DFT results

Cu1 La2 Rh2 (C2/c); r2SCAN; maximum ρλ over the transport axes 23.8 ×10⁻¹⁶ Ω m²
Mg2Au9Zn (P4/mmm); r2SCAN; maximum ρλ over the transport axes 9.78 ×10⁻¹⁶ Ω m²